DFT (r2SCAN) run on rhombohedral LaAlO3 [R-3c], Mg on Al's site next to Si on Al's site, charge 0, atom: Si with 6 O at 1.75 to 1.83 Å, part of the defect finished: Si Bader charge q (ground state) = 3.22 e
RPBE ΔSCF on r2SCAN+rVV10 geometries run on bare NiSi(010), in the setting Pnma, whose b is the shortest axis, W atom (bonded to 5 Cl, and to 2 Si and 2 Ni of the surface) of intact adsorbed WCl5, coverage 0.89 per nm² (remark: its lab check passed, but had no case like this; the thin slab distorts; the surface is metastable, as it has a lower form; its calibration, in a metal, may not carry over; at best metastable, as a reacted form is lower; about the mean of a spin-split line; less sure for a transition metal in a compound) finished: W 4f7/2 core-level binding energy relative to EF (calibrated against one experimental peak) = 31.98 eV
hybrid DFT (HSE06) run on polar orthorhombic (Pca21) HfO2 with La on 6.25% of the cation sites and V on 6.25% of the cation sites, stress-free, one quasi-random Hf28La2V2O64 cell (remark: not checked against measurements) finished: ⟨ε∞⟩ = 4.50
r2SCAN+rVV10 run on amorphous HfO2 with a surface OH density of 6.7 nm⁻², band of the rock of CH3 bonded to Si (mixed with the antisymmetric Si-C stretch of CH3 bonded to Si; bend of OH bonded to two Hf; the 2nd highest in wavenumber of 3 such; 2 modes per cell) at the reacting site after the step O-H* + SiMe3(NMe2) → O-SiMe3* + HNMe2, 1.2 nm² supercell (remark: such values missed their lab check in r2SCAN+rVV10; one small patch, and a learned potential made the glass; the product may have lower forms) finished: ν̃_harm of the band's lowest-wavenumber component = 739 1/cm, harmonic wavenumber of the highest mode in the band = 749 1/cm
one-shot HSE06 on r2SCAN+rVV10 orbitals and geometries run on freestanding (001)-oriented antipolar Pbca Hf0.5Zr0.5O2 thin film with a thickness of 6 cation layers, indexed on a 10.0 × 5.2 × 5.1 Å cell, Hf and Zr in alternate planes, bare, doped with 1 La for Hf and 1 interstitial H per 53 Å² cell, dopants in the outermost cation layer (remark: not checked against measurements; includes a lasting rearrangement of the host) finished: energy to dissolve hexagonal La2O3 along with H2O in the host and precipitate monoclinic HfO2 = -2.295 eV per La
r2SCAN+rVV10 run on fluorinated α-Al2O3(0001), θ(F) = 15.3 nm⁻², ligand transfer F* + AlCl2(CH3) → Cl* + AlFCl(CH3), which hands Cl to a top Al atom (originally bonded to 3 O and 3 F), surface unit cell of 1.37 nm² (remark: not checked against measurements) finished: energy of adsorption before the reaction step (negative if bound) = -0.40 eV, ΔE (separated reactants → separated products, most stable surface structure found) = 0.91 eV
RPBE run on interstitial F at a Σ5 (310)[001] symmetric tilt grain boundary in C1-structured CoSi2, 0.89 nm² per solute atom (remark: not checked against measurements) finished: segregation energy from its most stable form, which pushes one Co off its site into an interstice, in bulk CoSi2 (negative if bound) (most stable site) = -1.36 eV
TASK run on Si vacancy near the interface in a HfO2/SiO2/Si(001) stack, in Si, d = 4.4 Å from interface 1 (top Si(001) face/SiO2), site CN = 4 (Si) (remark: one site in one model; a nearby site is lower; a lower state of another sort isn't counted; the defect moves or rebonds away from this site; the same calculation in HSE06 missed its lab check) finished: Et − Ev (-1/-2), Si = 0.86 eV
DFT (r2SCAN) run on Cl substituting for Mo at the (103)[010] symmetric tilt grain boundary in C11b MoSi2, one solute atom per 0.99 nm² (remark: not checked against measurements) finished: surface segregation energy from a substitutional site in bulk MoSi2, solute at its most stable site on either fracture surface (negative if bound) = -7.00 eV
DFT (r2SCAN) run on In-Ga-Zn oxide (amorphous, 4:1:1 metal atomic ratio), In atom (bonded to 6 O; 3.83 Å from the defect) at an O vacancy holding one H (charge +1; as H on metal; the missing O was bonded to 2 In, 1 Ga and 1 Zn; nearest metals Ga at 1.9 Å, In at 2.3 Å, Zn at 2.5 Å, In at 2.7 Å and In at 3.9 Å) (remark: not checked against measurements; a learned potential made the glass; without the cell's charged background, about 0.2 eV higher per unit of positive charge; with the core hole its sign may differ) finished: initial-state In 1s core-level binding energy shift relative to the In average in the defect-free film = -0.35 eV, initial-state chemical shift of the In 1s XPS binding energy from the same atom's defect-free value = 0.09 eV
transition-state theory on RPBE with r2SCAN+rVV10's prefactor run on a single Y adatom on Au(100) (remark: the same calculation in r2SCAN+rVV10 missed its lab check on barriers; the adatom is metastable, as it's lower once it enters or rearranges the surface; the prefactor is assumed, and may be tenfold off; only a scale, as the barrier is under 3 kT) finished: rate per path of the adatom exchange mechanism with a surface-layer atom at 25 °C = 1e+12 s⁻¹, rate per path of the adatom exchange mechanism with a surface-layer atom at 100 °C = 1.3e+12 s⁻¹, rate per path of the adatom exchange mechanism with a surface-layer atom at 250 °C = 1.5e+12 s⁻¹, rate per path of the adatom exchange mechanism with a surface-layer atom at 400 °C = 1.7e+12 s⁻¹
DFT-PBEsol run on α-cristobalite SiO2(101) with 4.9 single silanols per nm², band of the bend of OH bonded to Hf (mixed with the torsion of OH bonded to Si; one mode per cell) at the reacting site after the step Hf-O-H* + HfCl4 → Hf-O-HfCl3* + HCl (earlier: HfCl4 binds at O-H and loses Cl as HCl, then H2O replaces the grafted group's Cl with OH, releasing HCl (three times)), 1.6 nm² cell (remark: not checked against measurements; the product may have lower forms; rough, from few k-points) finished: in-plane infrared intensity Ix + Iy per cell = 82 km/mol
TASK on r2SCAN+rVV10 geometries run on hexagonal 2H-WS2 (P63/mmc) with S sites 2.08% occupied by I (7.7×10²⁰ dopants/cm³), non-SOC calculation, bulk layered phase, ordered array of charge-neutral dopants, undoped lattice constants from r2SCAN+rVV10 (remark: not checked against measurements; its carriers are neither clearly free nor bound) finished: total moment μ_tot per dopant = 0.23 μB, spin magnetic moment at the I site = 0.01 μB, magnetic moment on the nearest neighbors of I = 0.16 μB
RPBE on r2SCAN geometries run on AlMo3 [Pm-3n, no. 223], Ta diffusion by exchange with a vacancy, Mo-substitutional, in a pair with V_Mo, rich limits at Δμi = 0 or zero vacancy formation energy, whichever is reached first, without other compounds (remark: the same calculation in r2SCAN missed its lab check; an upper bound; diffusion in real samples may be far faster) finished: activation energy for diffusion including vacancy formation in the molybdenum-rich limit = 6.35 eV, activation energy for diffusion including vacancy formation in the aluminum-rich limit = 6.04 eV
DFT (r2SCAN) run on anatase titanium dioxide [I41/amd, no. 141], Bi_Ti defect, μ_tot(q = 0) = 1 μB, μ_tot(q = -1) = 0 μB (remark: one charge is never the lowest (negative U); such barriers missed their lab check, and real ones can be far lower) finished: Marcus activation energy for electron capture by the defect in charge state 0 = 0.00 eV
DD-PBE0 on HSE06 geometries run on baddeleyite (zirconium dioxide), F_i-Nb_Zr associate, charge -2, spin 1, about C1 symmetry, nucleus: Nb with 7 O at 2.07 to 2.35 Å, part of the defect and with the most spin finished: N↑ − N↓ in the atom's Voronoi cell = 1.439 electrons